First-principles data

initially bare Si(111), with adatoms and rest atoms (2×2), after adsorbing 15.6 F per nm², 1.53 nm² cell by r²SCAN+rVV10 (remark: a rebuilt layer, which a real surface needn't reach; from a provisional projection) => average ICOHP of the intact Si–Si back bonds before surface modification, for a lifted surface Si that binds 3 added F -5.29 eV, modified-surface mean ICOHP for the intact backbonds to Si at a lifted surface Si atom that binds 3 of the introduced F atoms -6.47 eV